1. FeCoTe₂, Cu at the Fe position (CuFe) in a sheet, with 11.1% copper and +0.75% equibiaxial strain in the sheet plane: GGA-PBEsol (remark: doubtful: the cells may be in different spin or electronic states, so their differences needn't come from the stated change) height difference Δz between the highest and lowest atoms 3.369 angstrom, mean dopant–neighbour distance over the 8 closest atoms 2.622 angstrom
2. ordered PtSe<sub>1.75</sub>Te<sub>0.25</sub>, antimony on the selenium site (site 6 of 7) in a sheet, x_Sb = 7.14%: GGA-PBEsol height difference Δz between the highest and lowest atoms 7.785 angstrom, mean dopant–neighbour distance over the 3 closest atoms 2.659 angstrom, areal strain based on area per atom 1.235 %
3. nickel hydride, (001) film, t ≈ 9 Å, outermost Ni atoms replaced with Li: GGA-PBE height difference Δz between the highest and lowest atoms 7.424 angstrom, first-neighbor distance from a substitutional site to the film's host atoms 1.865 angstrom
4. WMo₂ReS₈, Nb at the Mo position (NbMo) (site 2 of 2) in a sheet, dopant: Nb, 25%: GGA-PBE height difference Δz between the highest and lowest atoms 3.284 angstrom, mean dopant–neighbour distance over the 6 closest atoms 2.453 angstrom, areal strain based on area per atom -1.782 %
5. Sb<sub>3</sub>GaSe<sub>4</sub>Te<sub>2</sub>, neutral tellurium-on-antimony antisite (next to 6 Se) in a sheet, periodic cell with 20 atoms: GGA-PBE height difference Δz between the highest and lowest atoms 8.123 angstrom, avg. 1NN radial relaxation around the defect (+ outward, − inward) -0.025 angstrom, largest displacement of a host atom 0.226 angstrom
6. Bi2Sb2SeTe5, As substituting for Te (next to 1 Bi and 2 Sb) in a sheet, 10% As: r²SCAN height difference Δz between the highest and lowest atoms 7.576 angstrom, mean dopant–neighbour distance over the 3 closest atoms 2.769 angstrom, areal strain based on area per atom -2.122 %
7. tungsten sulfoselenide, arsenic on the selenium site in a sheet, x_As = 25%: GGA-PBEsol height difference Δz between the highest and lowest atoms 3.410 angstrom, mean dopant–neighbour distance over the 3 closest atoms 2.563 angstrom, areal strain based on area per atom -0.517 %
8. titanium diselenide, antimony on the titanium site in a sheet, doped with 14.3% antimony, biaxially strained in-plane by +3%: GGA-PBEsol height difference Δz between the highest and lowest atoms 3.116 angstrom, mean dopant–neighbour distance over the 6 closest atoms 2.741 angstrom, areal strain based on area per atom 0.000 %
9. GeCrTe3, neutral Cr vacancy in a sheet, 30-atom cell: r²SCAN height difference Δz between the highest and lowest atoms 3.755 angstrom, avg. 1NN radial relaxation around the defect (+ outward, − inward) 0.195 angstrom, largest displacement of a host atom 0.200 angstrom
10. bismuth triselenide, chlorine on the selenium site (6-fold site) in a sheet, doped with 4.76% chlorine, biaxially strained in-plane by +1%: GGA-PBE height difference Δz between the highest and lowest atoms 6.988 angstrom, mean dopant–neighbour distance over the 6 closest atoms 3.206 angstrom, areal strain based on area per atom 0.000 %
11. AlCl3, Ge substituting for Al in a sheet, 12.5% Ge: GGA-PBE height difference Δz between the highest and lowest atoms 2.791 angstrom, mean dopant–neighbour distance over the 6 closest atoms 2.489 angstrom, areal strain based on area per atom 1.624 %
12. stannous oxide, indium on the tin site in a sheet, x_In = 25%: GGA-PBEsol height difference Δz between the highest and lowest atoms 2.317 angstrom, mean dopant–neighbour distance over the 4 closest atoms 2.209 angstrom, areal strain based on area per atom 2.459 %
13. HfTi2Se6, neutral Hf vacancy in a sheet, 36-atom cell: GGA-PBEsol height difference Δz between the highest and lowest atoms 3.145 angstrom, avg. 1NN radial relaxation around the defect (+ outward, − inward) -0.065 angstrom, largest displacement of a host atom 0.086 angstrom
14. BiInBr<sub>6</sub>, neutral bismuth-on-indium antisite in a sheet, supercell of 32 atoms at an in-plane biaxial strain of +2.4%: GGA-PBEsol height difference Δz between the highest and lowest atoms 3.356 angstrom, avg. 1NN radial relaxation around the defect (+ outward, − inward) 0.172 angstrom, largest displacement of a host atom 0.188 angstrom
15. CoSi2, (111) film, about 9 Å thick, with Fe for the outermost Si: GGA-PBEsol (remark: doubtful) height difference Δz between the highest and lowest atoms 7.427 angstrom
16. SnSb<sub>2</sub>Te<sub>4</sub>, neutral tin vacancy in a sheet, periodic cell with 28 atoms: GGA-PBE height difference Δz between the highest and lowest atoms 10.97 angstrom, avg. 1NN radial relaxation around the defect (+ outward, − inward) -0.119 angstrom, largest displacement of a host atom 0.380 angstrom
17. Bi<sub>2</sub>Sb<sub>2</sub>Se<sub>3</sub>Te<sub>3</sub>, neutral tellurium-on-selenium antisite (next to 1 Bi and 2 Sb) in a sheet, periodic cell with 20 atoms: GGA-PBE height difference Δz between the highest and lowest atoms 7.536 angstrom, avg. 1NN radial relaxation around the defect (+ outward, − inward) 0.036 angstrom, largest displacement of a host atom 0.059 angstrom
18. hafnium disulphide, antimony on the sulfur site in a sheet, x_Sb = 4.17%: GGA-PBE height difference Δz between the highest and lowest atoms 3.491 angstrom, mean dopant–neighbour distance over the 3 closest atoms 2.989 angstrom, areal strain based on area per atom 0.007 %
19. B<sub>6</sub>C<sub>3</sub>SeS<sub>2</sub>, neutral boron-on-carbon antisite in a sheet, periodic cell with 36 atoms: GGA-PBEsol height difference Δz between the highest and lowest atoms 2.934 angstrom, avg. 1NN radial relaxation around the defect (+ outward, − inward) 0.041 angstrom, largest displacement of a host atom 0.090 angstrom
20. GeBiSbTe₄, neutral vacant Te site (VTe) (next to 3 Bi and 3 Ge) in a sheet, cell size N_atoms = 28: GGA-PBE height difference Δz between the highest and lowest atoms 10.96 angstrom, avg. 1NN radial relaxation around the defect (+ outward, − inward) -0.072 angstrom, largest displacement of a host atom 0.322 angstrom
21. MgH<sub>4</sub>ZnO<sub>4</sub>, neutral oxygen vacancy (2-fold site) in a sheet, periodic cell with 20 atoms: GGA-PBE height difference Δz between the highest and lowest atoms 4.077 angstrom, avg. 1NN radial relaxation around the defect (+ outward, − inward) -0.980 angstrom, largest displacement of a host atom 1.020 angstrom
22. molybdenum diselenide, vanadium on the molybdenum site in a sheet, x_V = 8.33%: GGA-PBEsol height difference Δz between the highest and lowest atoms 3.336 angstrom, mean dopant–neighbour distance over the 6 closest atoms 2.465 angstrom, areal strain based on area per atom -0.164 %
23. brucite MgH2O2 (P-3m1), sheet, 1 layer: r2SCAN+D3(BJ) height difference Δz between the highest and lowest atoms 3.981 angstrom, lattice parameter a 3.115 angstrom
24. SbRhS<sub>4</sub>, bismuth on the sulfur site (next to 3 Rh) in a sheet, x_Bi = 4.17%: GGA-PBEsol height difference Δz between the highest and lowest atoms 3.521 angstrom, mean dopant–neighbour distance over the 3 closest atoms 2.731 angstrom, areal strain based on area per atom -1.685 %
25. yttrium monochloride, sulfur on the chlorine site in a sheet, x_S = 5.56%: r²SCAN height difference Δz between the highest and lowest atoms 6.403 angstrom, mean dopant–neighbour distance over the 3 closest atoms 2.610 angstrom, areal strain based on area per atom 2.237 %
26. ordered W<sub>0.5</sub>Mo<sub>0.5</sub>Te<sub>2</sub>, phosphorus on the tellurium site (site 2 of 4) in a sheet, x_P = 6.25%: GGA-PBEsol height difference Δz between the highest and lowest atoms 4.212 angstrom, mean dopant–neighbour distance over the 3 closest atoms 2.437 angstrom, areal strain based on area per atom -1.852 %
27. niobia, neutral oxygen vacancy (site 4 of 5) in a sheet, periodic cell with 28 atoms: GGA-PBEsol height difference Δz between the highest and lowest atoms 7.665 angstrom, avg. 1NN radial relaxation around the defect (+ outward, − inward) 0.371 angstrom, largest displacement of a host atom 0.376 angstrom
28. ordered Bi<sub>2</sub>Se<sub>0.5</sub>Te<sub>2.5</sub>, neutral tellurium vacancy (site 2 of 3) in a sheet, periodic cell with 20 atoms: GGA-PBEsol height difference Δz between the highest and lowest atoms 7.450 angstrom, avg. 1NN radial relaxation around the defect (+ outward, − inward) -0.077 angstrom, largest displacement of a host atom 0.155 angstrom
29. BiSbSeTe<sub>2</sub>, neutral tellurium vacancy (next to 2 Bi and 1 Sb) in a sheet, periodic cell with 20 atoms: GGA-PBE height difference Δz between the highest and lowest atoms 7.170 angstrom, avg. 1NN radial relaxation around the defect (+ outward, − inward) -0.095 angstrom, largest displacement of a host atom 0.289 angstrom
30. HfTe2, neutral Hf vacancy in a sheet, 36-atom cell: GGA-PBEsol height difference Δz between the highest and lowest atoms 3.582 angstrom, avg. 1NN radial relaxation around the defect (+ outward, − inward) -0.036 angstrom, largest displacement of a host atom 0.071 angstrom
31. gallium(II) selenide, mercury on the gallium site in a sheet, doped with 25% mercury, biaxially strained in-plane by -1%: GGA-PBEsol height difference Δz between the highest and lowest atoms 5.402 angstrom, mean dopant–neighbour distance over the 4 closest atoms 2.657 angstrom, areal strain based on area per atom 0.000 %
32. lead dichloride, tellurium on the chlorine site in a sheet, x_Te = 7.14%: GGA-PBEsol height difference Δz between the highest and lowest atoms 3.345 angstrom, mean dopant–neighbour distance over the 3 closest atoms 3.106 angstrom, areal strain based on area per atom -0.317 %